crystal & system & functional & Bader charge of the Ir atom in charge state -5 [e] \\
\hline
alpha-Si$_{3}$N$_{4}$ & Ir$_{Si}$, at the 6c position, 4 × N at ⟨d⟩ = 1.74 Å & r2SCAN & -0.86 \\